First-principles data

At the r2SCAN+rVV10 level, Hg2SrF6 (P-62m, hexagonal) shows a density of 8.41 g/cm3, a ΔE vs. competing phases of 4 meV atom⁻¹ and a cohesive energy per atom of 3.50 eV per atom.
At the DFT (PBEsol) level, In3Na3Te2Se4 (R3m, rhombohedral) shows a density of 5.29 g/cm3 and a DOS at the Fermi level of 0.05 per eV per atom.
According to r2SCAN+rVV10, CdCu2O4 (P2/c, monoclinic) has a density of 5.99 g/cm3, a ΔE vs. competing phases of 124 meV atom⁻¹ and a cohesive energy per atom of 3.80 eV per atom.
At the r2SCAN+rVV10 level, Te6ICl2 (Cm, monoclinic) shows a density of 5.18 g/cm3, a ΔE vs. competing phases of 43 meV atom⁻¹ and a cohesive energy per atom of 2.34 eV per atom.
According to r2SCAN+U, MnCaKO4 (Fdd2, orthorhombic) has a density of 3.13 g/cm3 and a ΔE vs. competing phases of 38 meV atom⁻¹.
In the lab, AgVO3 (orthorhombic) shows a density of 5200 kg/m³, or 5.2 g/cm³. According to DFT (PBE), AgVO3 (C2) has a density of 3.89 g/cm3, a ΔE vs. competing phases of 38 meV atom⁻¹ and a cohesive energy per atom of 5.11 eV per atom.
Experimentally, Sr2CuF6 (P-4b2) has a density of 4.29 g/cm³ (powder, direct density measurement). According to DFT (r2SCAN), Sr2CuF6 (P21) has a density of 4.32 g/cm3, a ΔE vs. competing phases of 28 meV atom⁻¹ and a cohesive energy per atom of 4.84 eV per atom.
According to DFT (r2SCAN), Mo9Co7N16 (P-3m1, trigonal) has a density of 8.10 g/cm3, a ΔE vs. competing phases of 26 meV atom⁻¹, a cohesive energy per atom of 5.38 eV per atom and a DOS at the Fermi level of 0.17 per eV per atom.
When PbTh (tetragonal, related to α-ThSi2, I41/amd) is measured, the density is 12.51 g/cm³ (X-ray density, X-ray powder diffraction). According to DFT (r2SCAN), PbTh (P2_13, cubic) has a density of 11.54 g/cm3, a ΔE vs. competing phases of 204 meV atom⁻¹, a cohesive energy per atom of 4.66 eV per atom and a DOS at the Fermi level of 1.04 per eV per atom.
Experiment gives InBa2SbSe5 (orthorhombic) a density of 5.65 g/cm³ (153 K, calculated from X-ray cell). At the DFT (PBE) level, InBa2SbSe5 (Cmc2_1, orthorhombic) shows a density of 5.39 g/cm3, a ΔE vs. competing phases of -8 meV atom⁻¹ and a cohesive energy per atom of 3.63 eV per atom.
At the DFT (PBE) level, Sc2Y4O9 (C2/m, monoclinic) shows a density of 4.98 g/cm3, a ΔE vs. competing phases of 44 meV atom⁻¹ and a cohesive energy per atom of 7.07 eV per atom.
At the r2SCAN+rVV10 level, WAsTe (R-3m, rhombohedral) shows a density of 9.57 g/cm3, a ΔE vs. competing phases of 54 meV atom⁻¹ and a cohesive energy per atom of 4.70 eV per atom.
At the DFT (r2SCAN) level, InEu2C (Cmcm, orthorhombic) shows a density of 7.39 g/cm3, a ΔE vs. competing phases of 307 meV atom⁻¹, a cohesive energy per atom of 3.69 eV per atom and a DOS at the Fermi level of 0.91 per eV per atom.
According to DFT (r2SCAN), ScMnTlSe3 (R3m, rhombohedral) has a density of 5.79 g/cm3, a ΔE vs. competing phases of 16 meV atom⁻¹ and a cohesive energy per atom of 4.09 eV per atom.
At the DFT (PBE) level, TaCs3S4 (I-43m, cubic) shows a density of 3.77 g/cm3 and a cohesive energy per atom of 4.09 eV per atom.
As measured, GaSr3N3 (P63/m) has a density of 4.616 g/cm³ (hexagonal, 235 K, X-ray density). According to r2SCAN+rVV10, GaSr3N3 (P6_3/m, hexagonal) has a density of 4.69 g/cm3 and a cohesive energy per atom of 4.18 eV per atom.
At the r2SCAN+rVV10 level, NbSiBr8 (C2/m) shows a density of 3.70 g/cm3, a ΔE vs. competing phases of 28 meV atom⁻¹ and a cohesive energy per atom of 3.29 eV per atom.
According to DFT (r2SCAN), BiXeBr3 (Cmc2_1, orthorhombic) has a density of 4.58 g/cm3, a ΔE vs. competing phases of 97 meV atom⁻¹ and a cohesive energy per atom of 1.84 eV per atom.
At the DFT (r2SCAN) level, SnCoCuS4 (Imma, orthorhombic) shows a density of 4.92 g/cm3, a ΔE vs. competing phases of 3 meV atom⁻¹ and a cohesive energy per atom of 3.88 eV per atom.
At the DFT (r2SCAN) level, Si2O7B2 (Cm, monoclinic) shows a density of 1.71 g/cm3, a ΔE vs. competing phases of 33 meV atom⁻¹ and a cohesive energy per atom of 6.55 eV per atom.
As measured, CsCdBr3 (P63/mmc) has a density of 4.77 g/cm³ (hexagonal). According to r2SCAN+rVV10, CsCdBr3 (P63/mmc) has a density of 4.79 g/cm3, a ΔE vs. competing phases of -19 meV atom⁻¹ and a cohesive energy per atom of 2.81 eV per atom.
According to r2SCAN+rVV10, InGdK2Se4 (I-42m, tetragonal) has a density of 4.89 g/cm3, a ΔE vs. competing phases of 119 meV atom⁻¹ and a cohesive energy per atom of 3.90 eV per atom.
At the DFT (r2SCAN) level, Na2PdH6 (Fm-3m) shows a density of 2.74 g/cm3, a ΔE vs. competing phases of 0 meV atom⁻¹ and a cohesive energy per atom of 2.50 eV per atom.
At the r2SCAN+rVV10 level, Mn9Ba3Sb2As6 (I-4m2, tetragonal) shows a density of 5.68 g/cm3, a ΔE vs. competing phases of 29 meV atom⁻¹ and a cohesive energy per atom of 3.86 eV per atom.